low quartz (silica), Si self-interstitial (Siᵢ), charge +1, spin 1/2, about C1 symmetry, nucleus: O with 2 Si at 1.59 to 1.60 Å, 3.29 Å from the atom with the most spin
functional: HSE06
remark: the state is in doubt
smallest-magnitude principal value of the ¹⁷O hyperfine tensor: -16.8 MHz
oxygen-17 hyperfine interaction tensor eigenvalue with the middle absolute value: -17.2 MHz
¹⁷O HFC principal value Aii (greatest in magnitude): -30.3 MHz
core-polarization contribution to the ¹⁷O isotropic hyperfine coupling constant: 3.06 MHz

β-Si3N4(0001) with 6.0 NH2 and 6.0 NH per nm², C atom (in C4H10AlO; bonded to 3 H and Al) of the adsorbed product of the step N-H* + AlMe2(OiPr) → N-AlMe(OiPr)* + CH4, coverage 0.67 per nm²
functional: r2SCAN ΔSCF on r2SCAN+rVV10 geometries
remark: not checked against measurements; the product may have lower forms
C 1s photoelectron binding-energy shift ΔEb, taking C bonded to 3 H and Al in gaseous Me2Al(O-i-Pr) as zero: -2.14 eV
initial-state part of the C 1s shift (relative to C bonded to 3 H and Al in gaseous AlMe2(OiPr)): -1.01 eV
final-state (screening) part of the C 1s shift (relative to C bonded to 3 H and Al in gaseous AlMe2(OiPr)): -1.13 eV